DFT results

tetragonal CeAu₂Ga₂ (I4/mmm), in the CeAu₂Si₂ lattice by DFT (LDA) -> spin polarization around the Fermi energy 53.55 %
rhombohedral HfV₃O₆ (R-3), under biaxial strain of -1.6% in the (0001) plane by PBEsol+DMFT -> max. long-lived d moment (PM state) 0.000 μB, largest unscreened (instantaneous) d-shell local moment 1.618 μB
rhombohedral V₃Mo₃Si₂ (R32), applied [1-100]–[0001] shear of +3.6% by hybrid DFT (HSE06) -> electronic density of states near the Fermi level (within about 0.2 eV) 0.281 states/eV per atom, strain-induced change in total energy 8.287 meV atom⁻¹, shear stress 5.441 GPa
orthorhombic HfTeF₂ (Pmmn) by DFT-PBEsol -> strong-absorption onset (α = 10 μm⁻¹) 1.963 eV, reflectance (589 nm) 38.77 %, optical constant n at 589 nm 4.178, imaginary refractive index (589 nm) 0.695, optical constant n at 193 nm 1.629, imaginary refractive index (193 nm) 1.769
trigonal MoVGaC (P-3m1) by hybrid DFT (HSE06) -> calculated bandgap energy 0.00 eV
orthorhombic MgNb₂S₄ (Imm2), pressurized to 4 GPa by PET-MAD-S 1.6 (machine-learned potential) -> K0 102 GPa
rhombohedral Rb₅CuBiAs (R3m) by DFT (r2SCAN) -> mean atomic volume 38.4 Å³ per atom
orthorhombic Y₄CoCuS₂ (Amm2) by DFT (r2SCAN) -> mean atomic volume 21.1 Å³ per atom